Q: What does HSE06@PBE give for a 2D sheet of Hf2PtS5Se (remark: doubtful)?
A: The ionization energy is 6.50 eV.

Task: estimate the rSCAN result for a sheet of Ge2MoCrTe6 (+2% uniaxial strain in its plane, at right angles to a shortest lattice vector).
Answer: ionization energy 5.34 eV